Computed values

As measured, AgGaSe2 (I-42d) has a density of 5.84 g/cm³ (chalcopyrite, X-ray) and a cohesive energy of 3.651 eV per atom (mass spectrometry). When chalcopyrite silver gallium selenide is calculated with r²SCAN+rVV10, the density ρ is 5.69 g/cm³ and the cohesive energy is 3.42 eV/atom.
When Sr5Bi3O12 (P-1) is calculated with r2SCAN, the density ρ is 6.75 g/cm³, the E$_{hull}$ (compound itself excluded from the hull) is 8 meV atom⁻¹, the cohesive energy is 4.64 eV/atom and the D(E$_{F}$) is 0.14 per eV per atom.